DFT results

* ZnWO4 [P2/c], Zn vacancy: r2SCAN with HSE06 band edges (3+/2+) CTL above the VBM 0.58 eV, (3+/2+) CTL below the CBM 3.81 eV
* cryolite-type sodium hexafluorogallate, (1 0 -1) facet, F-terminated, with F, F and Na beneath, from the bulk band edges: DFT (r2SCAN) conduction band minimum below the vacuum level 2.13 eV
* hexagonal Mn3Ge [#194], dilute limit of La doping: DFT (r2SCAN) (remark: it replaces Mn) solution energy referenced to the solute chemical potential at saturation 4.51 eV, volume change of the host lattice 39.2 Å³ per solute atom
* CsCl-type TmTl, (1 1 1) facet, terminated by half a plane of Tl, with Tm beneath: DFT (r2SCAN) E_vac − EF 3.73 eV
* CrVO4-type titanium(III) orthophosphate, (1 1 0) facet, P-terminated, with O beneath, from the bulk band edges: r2SCAN+U conduction band minimum below the vacuum level 3.98 eV
* KBi2CuS4 [#36], iron substituting for copper: r2SCAN with HSE06 band edges (remark: further charges may be stable) number of unpaired electrons (q = +2) 5, number of unpaired electrons (q = +1) 4, number of unpaired electrons (q = 0) 3
* CuGa3As2Te2 [#115], (0 0 1) facet, terminated by half a plane of Cu, with Te beneath, from the bulk band edges: hybrid DFT (HSE06) ionization potential 4.79 eV
* fluorite calcium difluoride, yttrium substituting for calcium complexed with yttrium substituting for calcium: hybrid DFT (HSE06) (remark: the host may rearrange around Y_Ca–Y_Ca(0)) binding energy of the complex (neutral defects, energy cost of separating the pair) 1.10 eV
* PbHfI6 [#12]: r2SCAN+rVV10 calculated minimum direct energy gap 2.34 eV, calculated band gap with SOC 1.83 eV
* Mg2CdZnSe4 [#121], selenium vacancy: r2SCAN+rVV10 with HSE06 band edges ZPL (e⁻ capture at q = +1) 1.59 eV, lattice reorganization energy λ (e⁻ capture, initial q = +1) 1.00 eV, mean phonon energy ħω for electron capture at q = +1 15 meV, lower limit of the Huang-Rhys parameter for electron capture at q = +1 65.4, configuration-coordinate crossing-point barrier for electron capture by the +1 charge state 0.09 eV, peak photon energy emitted if electron capture by the +1 charge state is radiative 0.59 eV
* silicon(IV) oxide [#2], (0 0 1) facet, O-terminated, with Si beneath, from the bulk band edges: hybrid DFT (HSE06) conduction band minimum below the vacuum level 3.88 eV; vs lab value: SiO2 (amorphous): electron affinity = 0.9 eV (300 K, approximate)
* monoclinic zirconium(IV) oxide [#14], titanium substituting for zirconium complexed with the zirconium vacancy: DFT (r2SCAN) (remark: the host may rearrange around Ti_Zr–v_Zr(-2); Ti_Zr–v_Zr can rearrange into a lower defect) metastable (-/2-) CTL above the VBM 1.25 eV, metastable (2-/3-) CTL above the VBM 1.36 eV